Calculated properties

## the first intermediate in the aqueous cleavage of the Si-O bond of SiF3-OSi(OH)3 (a cluster model of SiO2) by HF2⁻, 4 further explicit waters, etchant at 1 mol/L, associative path; at this point: adduct
B3LYP-D4/C-PCM results
Si–O distance to the leaving group: 1.641 Å

## O vacancy in the vicinity of the a-InGaZnO4/a-SiO2 interface (model no. 2), 1.8 Å into the amorphous SiO2 from interface 1, total charge 0, reaction: among the atoms of Si-Si + H2S, a step that breaks In-O, In-O, In-O, Zn-O, O-H and Si-S and forms In-O, In-O, In-O, In-S, Zn-S, Zn-O and Si-H
r2SCAN+rVV10 results
remark: one path at one site in one model; may include a change elsewhere in the stack; only one step of a longer route, starting from an intermediate; not checked against measurements
energy of the final state with respect to the neutral site plus free H2S: -3.72 eV

## clean Cu(111), C atom (bonded to 2 H, O and C; one of 3 alike) of intact adsorbed (3-aminopropyl)triethoxysilane, 0.67 nm⁻² coverage
r2SCAN ΔSCF on r2SCAN+rVV10 geometries results
remark: not checked against measurements
core-level C 1s binding-energy shift (relative to C bonded to 2 H, O and C in gaseous APTES, after adding the adsorbate-free surface's work function): -0.81 eV
initial-state part of the C 1s shift (relative to C bonded to 2 H, O and C in gaseous APTES, after adding the adsorbate-free surface's work function): 1.16 eV
final-state (screening) part of the C 1s shift (relative to C bonded to 2 H, O and C in gaseous APTES, after adding the adsorbate-free surface's work function): -1.97 eV

## initially bare Al(110), then modified (added F: 13.3 per nm²), recoil ejection of AlF from the surface, kick along the outward normal to the group AlF as a whole with ligands that it shared with its neighbours, which has 1 Al-Al, 5 Al-F and 1 F-Al bonds to the surface and whose Al lies 2.37 Å below the highest atom, 0.90 nm² cell at 0 K
DFT-r2SCAN results
remark: this method missed its lab check on differences between elements' cohesive energies
neutral AlF removal energy at frozen geometry: 8.13 eV

## β-Si3N4(10-10) with 4.5 NH2 and 4.5 NH per nm², after replacing 1.5 NH2 per nm² by Cl, 1.32 nm² cell
HSE06//r2SCAN+rVV10 results
vacuum-level shift ΔE_vac from the unmodified surface, with the slab-interior potential as reference: 0.61 eV

## homogeneous gas reaction in which MoO2I2 and TiCl4 swap ligands to yield MoO2ClI and TiCl3I
transition-state theory with Eckart tunneling on ωB97M-V//ωB97X-D3(BJ) results
remark: not checked against measurements
log10 of the fraction of collisions leading to reaction at 100 °C (high-pressure limit): -10.3
log10 of the fraction of collisions leading to reaction at 200 °C (high-pressure limit): -9.4
log10 of the fraction of collisions leading to reaction at 300 °C (high-pressure limit): -8.8
log10 of the fraction of collisions leading to reaction at 400 °C (high-pressure limit): -8.4

## V_O–N complex near the m-HfO2(001)/a-SiO2 interface, distance from interface 1 into the amorphous SiO2: 0.6 Å
DFT-r2SCAN results
remark: one site in one model; not checked against measurements
energy required to remove the N atom to a free neutral atom at fixed defect charge 0: 4.91 eV
energy required to remove the N atom to a free neutral atom at fixed defect charge -1: 8.12 eV
binding energy (positive if bound) relative to a free N atom (Fermi level at mid-gap of monoclinic HfO2): 3.57 eV
binding energy (positive if bound) relative to a free N atom (Fermi level at the CBM of monoclinic HfO2): 7.97 eV

## an interstitial O2 molecule in amorphous In-Ga-Zn oxide (In:Ga:Zn = 4:2:3), Fermi level at the conduction band minimum, against O2 gas
HSE06 (relaxed in HSE06) results
remark: a learned potential made the glass; not checked against measurements, and a related check on crystals missed; without dispersion
standard deviation of the formation energy across sites adjacent to voids in charge state 0: 0.34 eV

## C in Fd-3m, B on C's site next to Be on C's site, in its lowest form at each charge
DFT-r2SCAN results
remark: the pair may not be bound
lowest of the three principal elastic dipole components, charge -2, Fermi level pinned to the VBM (positive = lattice dilation): 10.0 eV
intermediate principal value of the elastic dipole tensor (positive = expansive) for charge state -2, Fermi level at the VBM: 19.9 eV
most positive principal value of the elastic dipole tensor for charge state -2, Fermi level pinned at the VBM (positive for an expansive defect): 19.9 eV

## amorphous gallium zinc oxide with an atomic Ga:Zn ratio of 1:2, O atom (neighbours Zn at 1.94 Å (which has 4 O), Ga at 1.95 Å (5 O), Zn at 2.00 Å (5 O), Zn at 2.06 Å (5 O)), sample 3, generated by quenching, no defect introduced, smeared by 1 eV, energy axis anchored to the peak position measured for ZnO
LAK with a full core hole on r2SCAN geometries results
remark: such values missed their lab check; a learned potential made the glass
onset energy of the oxygen K-edge NEXAFS spectrum at the 0.25 Mb level: 532.34 eV
intensity-weighted mean energy of the O K-edge absorption (528–548 eV): 538.84 eV
O K-edge XANES peak energy (peak 1 of 2): 534.9 eV
O K-edge XAS peak position (peak 2 of 2): 540.9 eV

## O interstitial in amorphous In-Ga-Zn-O (In:Ga:Zn = 2:1:1), electron chemical potential at the CBM, ½O2 as the reservoir
DFT-HSE06 results
remark: a learned potential made the glass; not checked against measurements, and a related check on crystals missed
standard deviation of the site-dependent formation energy for the charge state q = -2: 0.34 eV

## the reaction HCOOH* → COOH* + H* on Ru(10-15) precovered with 0.6 cymene per nm², 1.69 nm² cell, cymene: p-cymene
rev-vdW-DF2 results
remark: this method missed its lab check on clean surfaces' barriers; the search may have missed a lower arrangement of the layer; the clean surface was searched harder than the layer; the clean surface's value is doubtful; the clean surface's cell may differ in width
transition-state destabilisation relative to the clean surface, both energies referenced to the gas (positive = less stable): 0.14 eV